First-principles data

Within HSE, NaMgIrH6 (space group F-43m, #216) is found to have a computed widest gap in the density of states around EF of 4.662 eV and a computed energy gap between occupied and unoccupied states of 4.662 eV.
Within HSE06+D3(BJ), AsSeCl (space group C2/m, #12) is found to have a computed widest gap in the density of states around EF of 1.553 eV and a computed energy gap between occupied and unoccupied states of 1.553 eV.
Hf3TiS4Se4 (space group P-3m1, #164) was studied in HSE06+D3(BJ), where its computed widest gap in the density of states around EF equals 0.528 eV and its computed energy gap between occupied and unoccupied states equals 0.528 eV.
MnB2TiO6 (space group R-3, #148) was studied in DD-RSH-CAM, where its computed widest gap in the density of states around EF equals 4.635 eV, its computed energy gap between occupied and unoccupied states equals 4.635 eV and its largest local magnetic moment (spin contribution) equals 4.560 Bohr magnetons.
Within HSE, Pb substituting for In in In2MnTeO8 (space group Cmmm) (1 in 4) is found to have a computed widest gap in the density of states around EF of 0.774 eV, a computed energy gap between occupied and unoccupied states of 0.318 eV, a total spin moment per cell of 7 Bohr magnetons and a largest local magnetic moment (spin contribution) of 3.604 Bohr magnetons.
NaH (space group Fm-3m) was studied in DFT-LDA, where its computed widest gap in the density of states around EF equals 3.456 eV and its computed energy gap between occupied and unoccupied states equals 3.456 eV.
Se substituting for Cl in LiH3N3C3O3Cl (space group R3m) (1 in 4) was studied in HSE, where its computed widest gap in the density of states around EF equals 2.694 eV, its computed energy gap between occupied and unoccupied states equals 1.698 eV, its total spin moment per cell equals 1 Bohr magnetons and its largest local magnetic moment (spin contribution) equals 0.435 Bohr magnetons.
Within HSE, Se-site As in Cd2ZnSeTe2 (space group Cm, #8) (1 out of 6) is found to have a computed widest gap in the density of states around EF of 1.459 eV and a computed energy gap between occupied and unoccupied states of 0.000 eV.
Na-site Ca in NaLiBa2H6 (space group P4/mmm, #123) (1 out of 4) was studied in HSE, where its computed widest gap in the density of states around EF equals 3.001 eV and its computed energy gap between occupied and unoccupied states equals 0.000 eV.
A two-dimensional structure of SnPtO4 was studied in HSEsol, where its computed widest gap in the density of states around EF equals 3.732 eV and its computed energy gap between occupied and unoccupied states equals 3.732 eV.
Within r2SCAN+D3(BJ), Mg6Cd15Sb2Te19 (space group P1, #1) (distant pair) is found to have a computed widest gap in the density of states around EF of 1.230 eV and a computed energy gap between occupied and unoccupied states of 0.000 eV.
In the lab, undoped SiC (15R, R3m) shows a band gap of 3.0 eV (indirect). Si-site Li (site 3 of 5) in 15R-silicon carbide (1 out of 35) was studied in r2SCANh, where its computed widest gap in the density of states around EF equals 1.326 eV, its computed energy gap between occupied and unoccupied states equals 1.109 eV, its total spin moment per cell equals 3 Bohr magnetons and its largest local magnetic moment (spin contribution) equals 0.391 Bohr magnetons.
Bi substituting for S (next to 3 Cd and 1 Mg) in Mg2Cd3HgS6 (space group Cm) (1 in 18) was studied in r2SCAN+rVV10, where its computed widest gap in the density of states around EF equals 0.404 eV and its computed energy gap between occupied and unoccupied states equals 0.000 eV.
Within HSE03, Sc-site Y (site 2 of 2) in Sc2TaNbO8 (space group P2, #3) (1 out of 4) is found to have a computed widest gap in the density of states around EF of 5.051 eV and a computed energy gap between occupied and unoccupied states of 5.051 eV.
Within GGA-PBEsol, InGaAl4Sb6 (space group Pm, #6) is found to have a computed widest gap in the density of states around EF of 0.621 eV and a computed energy gap between occupied and unoccupied states of 0.621 eV.
Cl-site Se in La2CN3Cl (space group Cmmm, #65) (1 out of 4) was studied in GGA-PBEsol (remark: doubtful), where its computed widest gap in the density of states around EF equals 1.880 eV.
As measured, undoped Cu2ZnSiS4 (wurtz-stannite, Pmn21) has a band gap of 3.1 eV (indirect, E parallel to c, extrapolated to 0 K). Within HSE03, Si-site Ge in wurtz-stannite copper zinc silicon sulfide (1 out of 4) is found to have a computed widest gap in the density of states around EF of 2.131 eV and a computed energy gap between occupied and unoccupied states of 2.131 eV.
The neutral Te vacancy in Ge6SSe4Te (space group P3m1, #156) (supercell size: 48 atoms) was studied in HSE, where its computed widest gap in the density of states around EF equals 0.440 eV and its computed energy gap between occupied and unoccupied states equals 0.440 eV.
RbKAuP (space group Amm2, #38) was studied in GGA-PBEsol, where its computed widest gap in the density of states around EF equals 0.766 eV and its computed energy gap between occupied and unoccupied states equals 0.766 eV.
Within HSE, Ga substituting for Al (4-fold site) in Ca2Al2O5 (space group Fmmm) (1 in 8) is found to have a computed widest gap in the density of states around EF of 4.911 eV and a computed energy gap between occupied and unoccupied states of 4.911 eV.
A neutral Ga-on-In antisite (site 1 of 2) in In2Ga5Sb7 (space group P1, #1) (supercell size: 28 atoms) was studied in HSE, where its computed widest gap in the density of states around EF equals 0.473 eV and its computed energy gap between occupied and unoccupied states equals 0.473 eV.
N-site C in VNCl4 (space group P-1, #2) (1 out of 6) was studied in HSE06+D3(BJ), where its computed widest gap in the density of states around EF equals 1.767 eV, its computed energy gap between occupied and unoccupied states equals 1.767 eV and its total spin moment per cell equals 1 Bohr magnetons.
Within HSE, P-site Ge (site 2 of 2) in Al3PSb2 (space group P3m1, #156) (1 out of 8) is found to have a computed widest gap in the density of states around EF of 1.019 eV and a computed energy gap between occupied and unoccupied states of 0.000 eV.
Experimentally, CuCNS (β, R3m) has an optical gap of 3.6 eV (p-type, absorption edge at 345 nm, diffuse reflectance). Cu-site Te in 3R β-CuCNS (space group R3m, #160) (1 out of 8) was studied in PBEsol0 (remark: doubtful), where its computed widest gap in the density of states around EF equals 1.800 eV.
AgHg2AlSe4 (space group I-42m) was studied in evGW0@r2SCAN, where its computed widest gap in the density of states around EF equals 0.609 eV and its computed energy gap between occupied and unoccupied states equals 0.609 eV.
TaVO5 (space group P4/nmm, #129) was studied in r²SCAN, where its computed widest gap in the density of states around EF equals 2.174 eV and its computed energy gap between occupied and unoccupied states equals 2.174 eV.
The neutral Zr vacancy (site 1 of 2) in Hf3Zr2S9Se (space group P3m1, #156) (supercell size: 45 atoms) was studied in r2SCAN0, where its computed widest gap in the density of states around EF equals 2.092 eV and its computed energy gap between occupied and unoccupied states equals 2.092 eV.
Se substituting for Cl in Cs2AgInCl6 (space group I4/mmm) (1 in 18) was studied in r2SCAN+D4, where its computed widest gap in the density of states around EF equals 0.991 eV and its computed energy gap between occupied and unoccupied states equals 0.000 eV.
Measurements on ZnP2 (P21/c) find a band gap of 1.6 eV (black modification (type 2), single crystal, 2 K, from D exciton series, E perpendicular to c). beta-zinc diphosphide was studied in sX-LDA, where its computed widest gap in the density of states around EF equals 1.022 eV and its computed energy gap between occupied and unoccupied states equals 1.022 eV.
SrV2P4O14 (space group P-1, #2) was studied in HSE (remark: doubtful), where its computed widest gap in the density of states around EF equals 3.146 eV.
Within B3LYP, the neutral Co vacancy in CoPtF6 (space group P-31c, #163) (supercell size: 48 atoms) is found to have a computed widest gap in the density of states around EF of 1.875 eV, a computed energy gap between occupied and unoccupied states of 0.527 eV, a total spin moment per cell of 17 Bohr magnetons and a largest local magnetic moment (spin contribution) of 3.044 Bohr magnetons.
When MgGeP2 (sphalerite, F-43m) is measured, the band gap is 2.0 eV. Within HSE, chalcopyrite magnesium germanium phosphide is found to have a computed widest gap in the density of states around EF of 2.125 eV and a computed energy gap between occupied and unoccupied states of 2.125 eV.